Calculated properties

formula, space group, case, functional, remark, result
monoclinic Bi2Sb2STe5, "P2/m, no. 10", "free-standing 2D crystal, 2L", LDA, doubtful, harmonic mean of the directional hole effective masses 0.328 mₑ
monoclinic Ge8SSe2Te5, "Pm, no. 6", -, r²SCAN, -, lattice parameter along the a axis 9.978 Å; lattice constant b 4.066 Å; cell parameter along the c axis 11.20 Å
RbGaP, C2/m, "(010) surface, 7.9 Å film", N12-SX, -, E_vac − E_CBM 1.36 eV
triclinic CuMn2As2O8, "P-1, no. 2", "(001) surface plane, d_slab = 12.3 Å", HSE12, -, ionization potential 7.46 eV